According to r2SCAN+D3(BJ), the (11-20) surface of Li3CuCl4 (space group R3m) (7.6 Å film) has an electron affinity of 2.1 eV.

According to PBEsol, a Ga4BAs3Sb2(11-20) slab (space group R3m, No. 160) (slab thickness = 4.0 Å) has an electron affinity of 3.8 eV.

At the PBEsol+D3(BJ) level, an ordered K0.5Na0.5GeAs(11-20) slab (space group P3m1, No. 156) (slab thickness = 3.8 Å) shows an electron affinity of 2.3 eV.

According to HSE06, a FeCa4O5(001) slab (space group I4/m, No. 87) (slab thickness = 9.4 Å) has an electron affinity of 1.0 eV.

At the r2SCAN+D3(BJ) level, a BeGeSb2(110) slab (space group I-42d, No. 122) (slab thickness = 4.1 Å) shows an electron affinity of 4.5 eV.

According to r2SCAN, the (110) surface of Ba2Ti3Se8 (space group C2/m) (6.6 Å film) has an electron affinity of 3.9 eV.

At the r2SCAN-L level, a two-dimensional crystal of ordered W0.5Mo0.5SeTe (space group Cm, No. 8) (layer count 1) shows an electron affinity of 3.7 eV.

According to rev-vdW-DF2, a two-dimensional crystal of ordered Hf0.8Zr0.2S2 (space group C2/m, No. 12) (layer count 1) has an electron affinity of 5.4 eV.

At the HSE06 level, the (11-20) surface of KVSe2 (space group P63/mmc) (5.2 Å film) (remark: doubtful: the cells may differ in a second way, such as a distortion that only some of them made, so their differences needn't come from the stated change) shows an electron affinity of 3.2 eV.

According to LAK, the (010) surface of MgTe (space group Pmmn) (14.0 Å film) has an electron affinity of 2.9 eV.

According to r2SCAN, the (11-20) surface of CsRbLa2O4 (space group P-6m2) (5.6 Å film) has an electron affinity of 0.8 eV.

According to HISS, a BiAgBaTe3(010) slab (space group P21/m, No. 11) (slab thickness = 4.5 Å) has an electron affinity of 3.3 eV.